Simulation summary

The (010) surface of MnP-type WP (Pnma) (8.1 Å film) was studied in DFT (PBEsol), where its surface energy equals 2.36 J/m2. the YLuO₃(0001) surface (R3̄) (film thickness 9.9 Å) was studied in HSE06 hybrid DFT, where its surface energy equals 1.51 J/m2.